DFT results

We ran PBEsol on r²SCAN geometries on one impact of a neutral 4 eV Xe atom on bare Pt(111) (incident at 45° from the normal, on a line that passes 1.40 Å from Pt at the top and 1.12 Å from Pt at the top, slab at 0 K, at the moment of the greatest force on the projectile) (remark: not checked against measurements; one trajectory, not a mean) and found that its potential energy relative to the slab at rest and the projectile at infinity is 1.11 eV.
We ran scalar-relativistic PBE0 on the isolated neutral Mg–Br diatomic system (lowest electronic state found, head-on collision, by centre-of-mass energy) (remark: not checked against measurements) and found that its distance of closest approach at 1 eV is 1.762 angstrom, its distance of closest approach at 3 eV is 1.677 angstrom, its distance of closest approach at 10 eV is 1.496 angstrom, its distance of closest approach at 30 eV is 1.247 angstrom, its distance of closest approach at 100 eV is 0.931 angstrom and its distance of closest approach at 1000 eV is 0.4746 angstrom.
We ran r²SCAN on an extra O atom at an interstitial site in a stack of amorphous ZrO2 between TiN(001) electrodes (2.0 Å from the electrode's outer plane at interface 2, 8.6×10¹³ per cm²) (remark: one site in one model; the defect moves or rebonds away from this site; includes a wider rearrangement of the stack; the oxide holds a little charge at the Fermi level; only its sign was checked against measurements) and found that its ΔΦ_e, positive for increasing effective work function is 0.01 eV.
When the isolated neutral Ti–Ga diatomic system (lowest electronic state found, relative to the separate atoms) is calculated with scalar-relativistic Hartree-Fock (remark: not checked against measurements), the E_int at R = 0.25 Å is 7478.2 eV, the E_int at R = 0.3 Å is 4838.9 eV, the E_int at R = 0.35 Å is 3311.8 eV, the E_int at R = 0.4 Å is 2369.7 eV, the E_int at R = 0.45 Å is 1677.7 eV and the E_int at R = 0.5 Å is 1185.1 eV.
We ran rev-vdW-DF2//r²SCAN+rVV10 on the etch reaction 1/2 In2O3(s) + 3 HCl(g) + 2 NH3(g) → InCl3(NH3)2(g) + 1.5 H2O(g) of periodic bulk crystal of In2O3 (space group Ia-3) (remark: only r2SCAN+rVV10 has a lab check's verdict) and found that its overall reaction energy per atom removed is -2.39 eV.
We ran ωB97M-V//PBE0-D3(BJ) on the gas-phase reaction SbCl2(NMe2) → SbCl2 + NMe2 (remark: not checked against measurements) and found that its BDE at 298 K is 231.5 kJ mol⁻¹, its Gibbs free energy change of the reaction at 298 K and 1 bar is 178 kJ mol⁻¹, its Gibbs free energy change of the reaction at 500 K and 1 bar is 141 kJ mol⁻¹ and its Gibbs free energy change of the reaction at 700 K and 1 bar is 105 kJ mol⁻¹.
When an iridium atom occupying an aluminum lattice site in w-aluminum nitride (in its lowest form at each charge) is calculated with DD-r²SCAN (remark: not checked against measurements), the lowest diagonal component of the elastic dipole tensor in its principal axes, for charge state +1 and a Fermi level at the valence band edge (positive if it swells the crystal) is 2.6 eV, the P_2 (principal elastic dipole components ordered P_1 ≤ P_2 ≤ P_3, positive = expansive), q = +1, E_F = E_VBM is 5.5 eV and the most positive principal value of the elastic dipole tensor for charge state +1, Fermi level pinned at the VBM (positive for an expansive defect) is 9.3 eV.
When an O atom (bonded to 3 Ga at 1.85 to 1.91 Å) in InGaZnO4 in the amorphous state (defect-free, quenched sample 1) is calculated with r²SCAN (remark: such values missed their lab check; a learned potential made the glass), the ¹⁷O quadrupole coupling C_Q (eQV_zz/h) is 5.37 MHz and the asymmetry parameter η of the electric field gradient tensor is 0.29.
We ran r²SCAN on interstitial cobalt in sapphire (alumina) (net spin 1 μB at charge 0 and 0 μB at charge -1) (remark: one charge is never the lowest (negative U); a lower electronic state was found; such values missed their lab check) and found that its ΔE_rel at q = 0, initial geometry q = -1 is 1.80 eV, its Huang–Rhys factor in charge state 0, starting from the geometry of charge state -1 is 50, its ħΩ (charge 0, 0/-1 configuration coordinate) is 30 meV, its ΔE_rel at q = -1, initial geometry q = 0 is 1.98 eV, its Huang–Rhys factor in charge state -1, starting from the geometry of charge state 0 is 51 and its ħΩ (charge -1, 0/-1 configuration coordinate) is 33 meV.
We ran GGA-PBEsol on polar orthorhombic (Pca21) ZrO2 with Ca on 3.12% of the cation sites and compensating vacancies on 1.56% of the O sites ((001) film at -1% biaxial strain, one quasi-random Zr31CaO63 cell) (remark: not checked against measurements) and found that its a-axis length is 5.206 angstrom, its unit-cell parameter b is 5.004 angstrom and its unit-cell dimension along the c axis is 5.125 angstrom.
We ran B2GP-PLYP-D3(BJ)//ωB97X-D3(BJ) on dissociative electron attachment to gas-phase MoF(NH2) producing MoF⁻ and NH2 (remark: not checked against measurements; a ground state's spin is unsure) and found that its 0 K thermochemical threshold energy is 2.76 eV.
When an In atom (bonded to 5 O; to 6 O without the defect; 2.13 Å from the defect) at an O vacancy (charge 0; the missing O was bonded to 1 In and 2 Ga; nearest metals Ga at 1.6 Å, Ga at 1.6 Å, In at 2.1 Å, Zn at 3.2 Å and In at 3.2 Å) in In-Ga-Zn oxide (amorphous, 2:1:1 metal atomic ratio) is calculated with HSE06 on r²SCAN geometries (remark: such values missed their lab check, which had only other elements; a learned potential made the glass), the ¹¹⁵In nuclear quadrupole coupling constant (C_Q) is -313 MHz.
When an F atom (in a molecule with no bond to the surface; bonded to C; one of 6 alike) of intact adsorbed hexafluoroacetylacetone (enol) on a-SiO2 functionalized with OH at 4.1 groups/nm² (coverage 0.69 per nm²) is calculated with r²SCAN+rVV10 (remark: one small patch, and a learned potential made the glass; the surface is metastable, as it has a lower form), the F–C bond length is 1.33 angstrom and the height relative to the topmost heavy atom of the surface before adsorption is 2.2 angstrom.
When the aqueous equilibrium [Co(HO2)(H2O)5]⁺ ⇌ [Co(HO2)(OH)(H2O)4] + H⁺ (ligand, in any protonation state: peroxide) is calculated with PBE0-D3(BJ)/SMD//B3LYP-D4 with no outer waters and a literature proton hydration energy (remark: the same calculation in ωB97M-V/SMD missed its lab check; the method's mean absolute error on like measurements is 4.1 log units), the acid dissociation exponent at 25 °C is 12.8.
We ran r²SCAN+rVV10 on a free-standing (-111) film of 6 cation layers cut from monoclinic (P21/c) ZrO2 (bare, doped with 2 Gd for Zr and 1 O vacancy per 44 Å² cell, dopants in the second cation layer) (remark: this method missed its lab check) and found that its segregation energy (mid-film reference, negative values favorable) is -0.311 eV per Gd.
When Si-terminated MnP-type RhSi(011) with one Si atom replaced by Ni at a depth of 2.6 Å (axes b < a < c) is calculated with rev-vdW-DF2, the signed vertical distance of Ni above the clean slab's top atoms is -2.48 angstrom, the deviation of the nickel atom from the regular lattice position is 0.23 angstrom, the Ni–Si nearest-neighbour distance is 2.42 angstrom, the Ni–Rh nearest-neighbour distance is 2.47 angstrom, the AIM atomic charge q_Ni is -0.05 e and the maximum relaxation distance of any host atom is 0.31 angstrom.